IrO3/Ir(211) | rev-vdW-DF2 (remark: this method missed its lab check) | adsorption energy (negative if bound): -4.52 eV | formation energy (against Ir(s), H2O(g) and H2(g)): 2.09 eV
oxidative addition step Ir(acac)(CO)2 (g) + SiH2Cl2 (g) → Ir(SiH2Cl)(acac)Cl(CO)2 (g), acac: acetylacetonate | transition-state theory with Eckart tunneling on PBE0-D3(BJ)//ωB97X-D3(BJ) (remark: the same calculation in ωB97M-V missed its lab check on rates; part of the path wasn't followed, so the barrier may be higher; may be far slower at low pressure) | log10 of the rate constant in cm³ molecule⁻¹ s⁻¹ (100 °C, high-pressure limit): -26.4 | log10 of the rate constant in cm³ molecule⁻¹ s⁻¹ (200 °C, high-pressure limit): -24.1 | log10 of the rate constant in cm³ molecule⁻¹ s⁻¹ (300 °C, high-pressure limit): -22.5 | log10 of the rate constant in cm³ molecule⁻¹ s⁻¹ (400 °C, high-pressure limit): -21.4
molybdenum disilicide in I4/mmm, tetragonal, freestanding 1.95-nm-thick (001)-oriented thin film, 15 atomic layers, both faces Si-terminated and cut 1.29 Å above the next Mo layer, 300 K, current along [110] | RPBE on rescaled r2SCAN geometries (remark: not checked against measurements) | ballistic conductance per width (Fermi level shifted by -0.2 eV): 6.33 G₀/nm | ballistic conductance per width (Fermi level shifted by -0.1 eV): 4.72 G₀/nm | ballistic conductance per width (Fermi level shifted by +0.1 eV): 5.95 G₀/nm | ballistic conductance per width (Fermi level shifted by +0.2 eV): 7.94 G₀/nm
one N atom replacing one O atom in amorphous In-Zn oxide (In:Zn atomic ratio 2:1), charge +1, as N bonded to an O, with O bonded to Zn at 1.86 Å, In at 2.22 Å, and N bonded to In at 2.18 Å, In at 2.26 Å, In at 2.35 Å, Zn at 2.38 Å | DFT (r2SCAN) (remark: a learned potential made the glass) | O-N bond length: 1.552 Å | highest harmonic wavenumber of the defect's atoms, with the host held: 722 cm-1 | Bader charge of that O: -0.88 e | Bader charge of that N: -0.90 e
wurtzite gallium nitride in P63mc, hexagonal, substitutional phosphorus on the nitrogen site (P(N)), charge +1, spin 1/2, about C1 symmetry, nucleus: Ga with 3 N at 1.91 to 1.93 Å and 1 P at 2.25 Å, 2.25 Å from the atom with the most spin | r2SCAN on HSE06 geometries | quadrupole coupling eQVzz/h of ⁶⁹Ga: 16.9 MHz | net spin on the atom (in its Voronoi cell): 0.013 electrons
low-density a-InGaZnO4 model with ρ = 5.24 g·cm⁻³, O atom (neighbours Ga at 1.85 Å (which has 4 O), Zn at 1.87 Å (3 O), Zn at 1.99 Å (4 O)), defect-free, quenched sample 3, 1 eV broadening, energy scale calibrated to ZnO's measured peak | r2SCAN with a full core hole (remark: not checked against measurements; a learned potential made the glass) | peak cross-section of the O K-edge absorption (1st of 2 peaks): 1.34 Mb | peak cross-section of the O K-edge absorption (2nd of 2 peaks): 0.60 Mb
CH3C(CH2)CH3/Mo(110) | optB88-vdW//rev-vdW-DF2 (remark: the same calculation in rev-vdW-DF2 missed its lab check on binding energies) | harmonic free energy of adsorption at 10 Pa (200 °C): -0.25 eV | harmonic free energy of adsorption at 10 Pa (300 °C): 0.02 eV | harmonic free energy of adsorption at 10 Pa (400 °C): 0.30 eV
a-Al2O3 (7.2 OH/nm²), reaction O-H* + MoOCl4 → O-MoOCl3* + HCl at a full inhibitor layer of acetic acid (bound by AcOH + OH* → C2H3O2* + H2O; 5.4 per nm²), less one molecule per cell,, 1.11 nm² cell, gas at 10 Pa | transition-state theory on HSE06-D3(BJ)//r2SCAN+rVV10 (remark: not checked against measurements; a surface atom is drawn up, over an unknown barrier; an unconfirmed saddle; one patch of a glass that a learned potential made; the reference layer relaxed to a lower form; the slab has a lower form; with estimated vibrations) | Arrhenius activation energy of the reaction from the adsorbed state (400 °C): 1.82 eV | log10 of the rate constant of the reaction from the adsorbed state in s⁻¹ (400 °C): -0.4 | log10 of the reverse rate constant in s⁻¹ (400 °C): 10.3 | log10 of the reaction probability per collision (400 °C): -9.4
scission by aqueous HF2⁻ of the Ta–N bond in a TaO(OH)2-NHTaO(OH)2 cluster modeling the oxidized surface of tantalum nitride, 3 further explicit waters, etchant at 1 mol/L, a path on which the metal first binds the new group | r2SCAN-D4/SMD//B3LYP-D4 (remark: this method missed its lab check; includes the metal's uptake of water; the metal may hold too few waters; forms with a further bridge, which can be much lower, were left out) | Gibbs energy of the reactant complex relative to the separated reactants (25 °C): -105.0 kJ/mol | Gibbs energy of the first transition state relative to the separated reactants (Ta-F forms and H transfer, 25 °C): -75.9 kJ/mol | Gibbs energy of the intermediate relative to the separated reactants (with the bond whole and a new group other than water on the metal, 25 °C): -154.2 kJ/mol | Gibbs energy of the second transition state relative to the separated reactants (Ta-N breaks and H transfer, 25 °C): -108.6 kJ/mol | Gibbs energy of the product complex relative to the separated reactants (25 °C): -206.9 kJ/mol
clean (110)-oriented RuAl surface, surface Ru atom (bonded to 6 Al and 4 Ru, and to Cl of the adsorbate; 0.1 Å above the adsorbate-free surface's top heavy atom; one of 2 alike) beside reacted SiH2Cl2 (split into ClSi (on Ru), 2 × H (on Ru) and Cl (on Al and Ru)), coverage 1.00 per nm² | PBEsol ΔSCF on r2SCAN+rVV10 geometries (remark: its lab check passed, but had no case like this; its calibration, in a metal, may not carry over; other products may be lower) | core-level Ru 3d5/2 binding energy (from the Fermi level, calibrated to one measured line): 278.70 eV
pentatungsten trisilicide in I4/mcm, tetragonal, 0.2 at.% excess Si | RPBE + dilute-defect thermodynamics (remark: the same calculation in r2SCAN missed its lab check on diffusion in compounds) | effective activation energy at 300 °C of diffusion by the W vacancy, formation plus migration (in the basal plane): 4.23 eV | effective activation energy at 300 °C of diffusion by the Si interstitial, formation plus migration (in the basal plane): 5.68 eV
Ti2InC in P63/mmc | DFT (r2SCAN) | lattice constant a: 3.1316 Å | lattice constant c: 14.1413 Å [experiment: a = 3.13, c = 14.06 Å (MAX phase)]